DFT results

Compound, Space group, Functional, Cell volume per atom [A^3/atom]
Rh5Zn, P4/mmm, SevenNet-0 (machine-learned potential), 14.3